| compound | symmetry | case | theory | remark | ε_eng at peak tensile stress [%] |
|---|---|---|---|---|---|
| platinum dialuminide | Fm-3m | C1 (fluorite) structure, fully relaxed tensile deformation in the [100] direction | RPBE | not checked against measurements; in r2SCAN an instability sets in before the peak | 52.5 |
| tungsten | Im-3m | tensile axis ∥ [110], all other σ_ij = 0 | DFT (PBEsol) | not checked against measurements; in r2SCAN an instability sets in before the peak | 30 |
| alumina | R-3c | corundum structure, uniaxial tension along [10-11], all other stress components relaxed | RPBE | not checked against measurements | 12.5 |
| purple plague | Fm-3m | C1 (fluorite) structure, fully relaxed tensile deformation in the [110] direction | DFT (PBEsol) | not checked against measurements | 22.5 |
| aluminum arsenide | F-43m | tensile axis ∥ [111], all other σ_ij = 0 | DFT (PBEsol) | not checked against measurements | 17.5 |
| iridium | Fm-3m | tensile axis ∥ [221], all other σ_ij = 0 | DFT (PBEsol) | not checked against measurements; in r2SCAN an instability sets in before the peak | 10.6 |
| titanium disilicide | Fddd | C54 phase, b < a < c, uniaxial tension along [001], all other stress components relaxed | DFT (PBEsol) | not checked against measurements; in r2SCAN an instability sets in before the peak | 22.5 |